DFT results

1. alpha-Ga2O3 (R-3c), (0001) surface, 9.0 Å film: GGA-PBEsol ionization energy 7.0 eV
2. orthorhombic NbMnP (Pnma, #62), (010) face, 3.6 Å slab: GGA-PBEsol E_surf 2.8 J/m^2